## CsKSeF6 (space group P312)
GGA-PBEsol results
incompressibility: 16 GPa

## Ag2ZnSiSSe3 (space group Cm), -0.8% biaxial strain in the (100) plane
GGA-PBEsol results
volume per atom: 22 A^3/atom

## ZnBiS2Cl (space group C2/m)
HSE results
volume per atom: 22 A^3/atom

## Hf2PtS6 (space group P-3m1), -1% uniaxial strain along [11-20]
r²SCAN50+SOC results
calculated minimum direct energy gap: 4.655 eV